Calculated properties

formula & case & method & remark & min E_seg vs. interstitial solute in bulk Cu (E_seg < 0: segregation favored) [eV] \\
\hline
N at the Σ17 (410)[001] symmetric tilt grain boundary in fcc Cu & one solute atom per 0.79 nm² & DFT-PBEsol & the same calculation in r2SCAN missed its lab check & -1.02 \\